{"formula": "F in place of one Al atom 2.4 Å below the Al(111) surface", "case": "F relaxes off the site", "xc": "rev-vdW-DF2", "remark": "metastable, as the impurity lies lower away from the site", "height of F above the clean surface's top atoms [Å]": -1.60, "displacement of F from the lattice site [Å]": 1.68, "distance from F to the nearest Al [Å]": 2.01, "Bader charge of F [e]": -1.06, "largest displacement of a host atom [Å]": 0.45}
{"formula": "surface step H₂O* + Br* → HBr* + OH* on an Mo(110) slab carrying 6.2 preadsorbed Br atoms per nm²", "case": "1.12 nm² cell", "xc": "harmonic transition-state theory on optB88-vdW//rev-vdW-DF2", "remark": "the same calculation in rev-vdW-DF2 missed its lab check on clean surfaces' barriers; the barrier may be too high, as the path starts above the reactants' lowest state; the saddle is mainly another motion than the bond's breaking", "log10 of the forward rate constant in s⁻¹ (200 °C, per site at unit coverages)": -5.2, "log10 of the forward rate constant in s⁻¹ (300 °C, per site at unit coverages)": -2.3, "log10 of the forward rate constant in s⁻¹ (400 °C, per site at unit coverages)": -0.3, "log10 of the backward rate constant in s⁻¹ (300 °C, per site at unit coverages)": 5.9}
{"formula": "gaseous MgH(OMe)", "case": "name: hydrido(methoxo)magnesium", "xc": "PBE0-D3(BJ)//ωB97X-D3(BJ)", "remark": "not checked against measurements", "vertical ionization energy [eV]": 9.43, "adiabatic ionization energy [eV]": 8.98, "adiabatic electron affinity [eV]": 0.33, "anion vertical detachment energy [eV]": 0.87}
{"formula": "low-density a-InGaZnO₄ model with ρ = 4.75 g·cm⁻³", "case": "O atom (bonded to 1 In and 2 Ga; to 1 In, 1 Ga and 1 Zn without the defect; 1.76 Å from the defect) at an O vacancy (charge 0; the missing O was bonded to 2 In, 1 Ga and 1 Zn; nearest metals Ga at 2.0 Å, Zn at 2.5 Å, In at 2.6 Å, In at 2.9 Å and Zn at 3.3 Å)", "xc": "r²SCAN", "remark": "not checked against measurements; a learned potential made the glass; with the core hole its sign may differ", "initial-state O 1s binding-energy shift (relative to its element's mean in the defect-free film) [eV]": 0.26, "initial-state O 1s binding-energy shift (relative to the same atom without the defect) [eV]": 0.01}
{"formula": "layered hexagonal (held flat) Al0.75Sc0.25N with compensating vacancies on 4.17% of the cation sites and compensating vacancies on 4.17% of the N sites", "case": "stress-free, one quasi-random Al34Sc12N46 cell", "xc": "DFT-LDA", "lattice constant a [Å]": 3.374, "lattice constant c [Å]": 4.224}
{"formula": "OH-terminated amorphous SiO₂ (4.1 OH nm⁻²)", "case": "band of the umbrella of CH3 bonded to C (mixed with the wag of CH2 bonded to C and N; 3 modes per cell) at the reacting site after the step O-H* + Hf(NEtMe)4 → O-Hf(NEtMe)3* + HNEtMe, 1.5 nm² cell", "xc": "r2SCAN+rVV10", "remark": "one small patch, and a learned potential made the glass; the product may have lower forms", "share of the named motion in the band [%]": 68}
{"formula": "β-Si₃N₄ (0001) with surface densities of 6.0 nm⁻² for NH₂ and 6.0 nm⁻² for NH", "case": "surface Si atom (bonded to 3 N, and to F of the adsorbate; 1.4 Å below the adsorbate-free surface's top heavy atom) beside reacted XeF2 (split into Xe (with no bond to the surface), F (with no bond to the surface) and F (on Si)), coverage 0.67 per nm²", "xc": "r2SCAN on r2SCAN+rVV10 geometries", "remark": "other products may be lower", "Bader charge of Si (ground state) [e]": 3.13, "Bader charge of Si (with the core hole, counting its charge) [e]": 3.14}
{"formula": "the reaction AlHCl2* → AlHCl* + Cl* on Cu(111)", "xc": "harmonic transition-state theory on r2SCAN+rVV10//rev-vdW-DF2", "remark": "the same calculation in rev-vdW-DF2 missed its lab check on barriers", "log10 of the forward rate constant in s⁻¹ (200 °C)": 9.6, "log10 of the forward rate constant in s⁻¹ (300 °C)": 10.1, "log10 of the forward rate constant in s⁻¹ (400 °C)": 10.5, "log10 of the backward rate constant in s⁻¹ (300 °C, per site at unit coverages)": 11.7, "log10 of the reaction probability per collision from the gas (300 °C)": 0.0}
{"formula": "SiHCl₂SiCl₂⁻ formation by electron attachment to gas-phase Si₂HCl₅ with loss of a neutral chlorine atom", "case": "parent molecule: pentachlorodisilane", "xc": "B2GP-PLYP-D3(BJ)//ωB97X-D3(BJ)", "remark": "not checked against measurements", "thermochemical threshold energy at 0 K [eV]": 1.62}
{"formula": "InN (0001) face covered with adsorbed hydrogen", "case": "reaction SiH4(g) + H* → SiH3* + H2(g) (exchange with a surface group; the molecule's Si atom gives one of its own H atoms to the leaving group, and takes the surface's) at a surface In atom, H on three top atoms in four, 1.30 nm² cell", "xc": "HSE06-D3(BJ)//r2SCAN+rVV10", "remark": "not checked against measurements", "adsorption energy before reaction (negative if bound) [eV]": -0.60, "reaction energy (from the separated reactants to the separated products) [eV]": -0.46, "reaction energy (from the separated reactants to the adsorbed products, before desorption) [eV]": -0.66, "desorption energy of the gaseous product [eV]": 0.20}
{"formula": "m-HfO₂ (1̄01) slab in vacuum (P21/c, 8 cation layers)", "case": "with 1 × (O added as a peroxide) on each face per 35 Å² cell", "xc": "r2SCAN+rVV10", "remark": "not checked against measurements", "mean bond length of O bound to 3 cations (at the surface) [Å]": 2.09, "mean Bader charge of O bound to 3 cations (at the surface) [e]": -1.30, "mean bond length of peroxide O bound to 1 cation (at the surface) [Å]": 1.98, "mean Bader charge of peroxide O bound to 1 cation (at the surface) [e]": -0.56, "mean bond length of peroxide O bound to 2 cations (at the surface) [Å]": 2.23, "mean Bader charge of peroxide O bound to 2 cations (at the surface) [e]": -0.70}
{"formula": "W on S's site beside a vacancy of S across the layer in free-standing monolayer 2H-WS2", "xc": "r2SCAN+rVV10", "remark": "such values missed their lab check", "transition level above valence band (0/-1) [eV]": 1.80, "transition level below conduction band (0/-1) [eV]": 0.17, "transition level relative to the vacuum level (0/-1) [eV]": -4.15}
{"formula": "In-Ga-Zn oxide (amorphous, 1:3:6 metal atomic ratio)", "case": "Zn atom (bonded to 4 O; 3.53 Å from the defect) at an O vacancy (charge +2; the missing O was bonded to 1 Ga and 2 Zn; nearest metals Ga at 1.8 Å, Zn at 2.6 Å, Zn at 3.0 Å, Zn at 3.3 Å and Zn at 3.5 Å)", "xc": "r²SCAN", "remark": "such values missed their lab check; a learned potential made the glass; includes a lasting rearrangement of the glass", "quadrupole coupling C_Q of ⁶⁷Zn [MHz]": 20.7, "field-gradient asymmetry η": 0.49}
{"formula": "W(110) (clean surface)", "case": "inhibitor layer of CF3C2H4SH (bound by CF3C2H4SH → C3H4SF3* + ½ H2), 1.48 nm² cell", "xc": "optB88-vdW//r2SCAN+rVV10", "remark": "r2SCAN+rVV10 missed its lab check on layers' densities and losses; its electronic state is in doubt", "saturation coverage (until sites run out or further molecules gain over 2.0 eV less than the first) [molecules per nm²]": 6.1}
{"formula": "the reaction CH2C(O)O* → CHC(O)O* + H* on Ru(10-15)", "xc": "harmonic transition-state theory on optB88-vdW//rev-vdW-DF2", "remark": "the same calculation in rev-vdW-DF2 missed its lab check on barriers", "log10 of the forward rate constant in s⁻¹ (200 °C)": 6.6, "log10 of the forward rate constant in s⁻¹ (300 °C)": 7.7, "log10 of the forward rate constant in s⁻¹ (400 °C)": 8.5, "log10 of the backward rate constant in s⁻¹ (300 °C, per site at unit coverages)": 7.0}
{"formula": "diamond cubic Si", "sg": "Fd-3m", "case": "Bi on Si's site next to interstitial N, charge 0, Cs symmetry, local vibrational mode: the 2nd highest of 3", "xc": "PBEsol at r2SCAN's lattice", "harmonic wavenumber (64-site cell, one k-point) [cm-1]": 684}
{"formula": "polar-face SiO₂/4H-SiC interface model 3", "case": "C atom (bonded to 4 Si at 1.88 Å; 6.4 Å into the 4H-SiC from the interface at the Si face (0001) of 4H-SiC) in a stack", "xc": "HSE", "remark": "one small model of the interface", "intrinsic-atomic-orbital (IAO) charge of C (ground state) [e]": -1.06}
{"formula": "gas-phase dissociation NHEt → CH2=NH + CH3", "case": "parent molecule: ethylaminyl radical", "xc": "CCSD(T)//ωB97X-D3(BJ)", "remark": "not checked against measurements", "bond dissociation energy at 0 K [eV]": 0.82}
{"formula": "amorphous In-Ga-Zn oxide (In:Ga:Zn = 2:1:1)", "case": "O atom (bonded to 2 Ga and 1 Zn; to 1 In, 1 Ga and 1 Zn without the defect; 2.27 Å from the defect) at an O vacancy holding two H (charge +2; as one H on metal and a hydroxyl; the missing O was bonded to 1 In, 1 Ga and 2 Zn; nearest metals In at 1.8 Å, Zn at 2.0 Å, Zn at 2.2 Å, Ga at 2.4 Å and Zn at 3.6 Å)", "xc": "r²SCAN", "remark": "such values missed their lab check; a learned potential made the glass", "quadrupole coupling C_Q of ¹⁷O [MHz]": 3.92, "field-gradient asymmetry η": 0.27}
{"formula": "BPSG with an atomic ratio B:P:Si = 3:2:14 (modeled as Si₂₈B₆P₄O₇₅)", "case": "one H2 molecule, at one cell's bottleneck, in a ring of 7 Si, 1 B, 3 P and 11 O atoms, centred 2.42 Å from the nearest atom of the undisturbed glass, closest contact H to O 2.25 Å", "xc": "rev-vdW-DF2 on r2SCAN+rVV10 geometries", "remark": "not checked against measurements; the glass is a bond-switching model", "barrier to permeation (highest point of the easiest path through the glass, relative to the free gas) [eV]": 0.16, "barrier to diffusion (highest point of the easiest path through the glass, relative to the lowest site) [eV]": 0.30}
{"formula": "bare (110) face of InP", "case": "C atom (in C2H6N; bonded to 3 H and N; one of 2 alike) of the adsorbed product of the step SiMe3(NMe2) → SiMe3* + NMe2*, coverage 0.68 per nm²", "xc": "r2SCAN ΔSCF on r2SCAN+rVV10 geometries", "remark": "not checked against measurements; the product may have lower forms", "core-level C 1s binding-energy shift (relative to C bonded to 3 H and N in gaseous SiMe3(NMe2)) [eV]": -1.57, "initial-state part of the C 1s shift (relative to C bonded to 3 H and N in gaseous SiMe3(NMe2)) [eV]": 0.01, "final-state (screening) part of the C 1s shift (relative to C bonded to 3 H and N in gaseous SiMe3(NMe2)) [eV]": -1.58}
{"formula": "palladium", "sg": "No. 225", "case": "S interstitial, most stable site, S next to 6 Pd, S taken from H2S with release of H2", "xc": "RPBE on rescaled r2SCAN geometries", "remark": "not checked against measurements; run without spin, though r2SCAN would give the crystal moments", "solution energy (without zero-point energy) [eV]": 0.57, "solution energy (with zero-point energy from r2SCAN) [eV]": 0.52}
{"formula": "PH3 adsorbed on Ge(100)-(2×1), with one Cl on each dimer atom", "case": "coverage 0.78 per nm², intact", "xc": "RPBE-D3//r2SCAN+rVV10", "remark": "not checked against measurements", "adsorption energy (negative if bound) [eV]": -0.15}
{"formula": "sapphire (alumina)", "case": "Si substituting for Al, charge 0, spin 1/2, about C3 symmetry, nucleus: O with 1 Si at 1.73 Å and 3 Al at 1.88 to 2.10 Å, 1.73 Å from the atom with the most spin, mean of 3 alike", "xc": "DD-PBE0 on HSE06 geometries", "remark": "this charge is never the stable one; the sign means little, as η is near 1", "quadrupole coupling eQVzz/h of ¹⁷O [MHz]": -3.03}